## tetragonal ordered CdSn<sub>0.5</sub>Si<sub>0.5</sub>P<sub>2</sub> [I-4, tetragonal]
DFT-r2SCAN results
remark: without LO-TO splitting
highest zone-center phonon frequency: 455 cm⁻¹

## AlPO4 [Cmcm]
DFT-r2SCAN results
remark: without LO-TO splitting
highest zone-center phonon frequency: 1210 cm⁻¹

## Pb5S3Te2 [C2/m]
SevenNet-l3i5 (machine-learned potential) results
remark: without LO-TO splitting
highest zone-center phonon frequency: 181 cm⁻¹

## tetragonal CsRbSe [P4/nmm, tetragonal]
PET-OMAD-S (machine-learned potential) results
remark: without LO-TO splitting
highest zone-center phonon frequency: 115 cm⁻¹

## monoclinic HgPbZn<sub>3</sub>S<sub>3</sub>Te<sub>2</sub> [Cm, monoclinic], fixed CdHgZn<sub>3</sub>S<sub>3</sub>Te<sub>2</sub> cell
DFT-PBEsol results
remark: without LO-TO splitting
highest zone-center phonon frequency: 343 cm⁻¹

## TlInZnSiTe4 [I222]
DFT-r2SCAN results
remark: without LO-TO splitting
highest zone-center phonon frequency: 346 cm⁻¹

## cubic AlB<sub>3</sub>N<sub>4</sub> [P-43m, cubic], uniaxial strain ε = -1.5% along [111]
DFT-PBEsol results
remark: without LO-TO splitting
highest zone-center phonon frequency: 1032 cm⁻¹

## stannite Cu<sub>2</sub>ZnGeSe<sub>4</sub>
PET-OMAD-S (machine-learned potential) results
remark: without LO-TO splitting
highest zone-center phonon frequency: 258 cm⁻¹

## rhombohedral Co<sub>2</sub>NiGe<sub>2</sub> [R3m, rhombohedral], uniaxial strain ε = +1.6% along [11-20]
SevenNet-l3i5 (machine-learned potential) results
remark: without LO-TO splitting
highest zone-center phonon frequency: 264 cm⁻¹

## tetragonal Zr<sub>2</sub>CuAs<sub>4</sub> [P-4m2, tetragonal]
PET-OMat-S (machine-learned potential) results
remark: without LO-TO splitting
highest zone-center phonon frequency: 225 cm⁻¹

## tetragonal Cs<sub>2</sub>GeCl<sub>5</sub>Br [I4mm, tetragonal], under uniaxial strain of +1.6% in the [110] direction, other dimensions fixed
PET-OMat-S (machine-learned potential) results
remark: without LO-TO splitting
highest zone-center phonon frequency: 280 cm⁻¹

## ScAg2Si2 [I4/mmm]
DFT-PBEsol results
remark: without LO-TO splitting
highest zone-center phonon frequency: 535 cm⁻¹